Calculated properties

ZrO2 (Pca2₁) doped with Ce at 6.25% of the cation sublattice, polar-phase (001) in-plane lattice, ε_∥ = +1%, this phase in its lowest-energy epitaxial orientation, single quasirandom Zr30Ce2O64 supercell by r2SCAN+rVV10 => ECN(Ce) 6.7, mean bond length around Ce 2.271 angstrom, ECN(Zr) 6.7, mean bond length around Zr 2.152 angstrom, ECN(O) 3.4, mean bond length around O 2.157 angstrom
monoclinic (P21/c) Hf0.5Zr0.5O2 with Ce on 6.25% of the cation sites, clamped to the polar phase's (001) plane at -3% biaxial strain, in its own lowest orientation, one quasi-random Hf15Zr15Ce2O64 cell by r2SCAN+rVV10 => ECN(Ce) 6.5, mean bond length around Ce 2.220 angstrom, ECN(Hf) 6.6, mean bond length around Hf 2.103 angstrom, ECN(Zr) 6.6, mean bond length around Zr 2.116 angstrom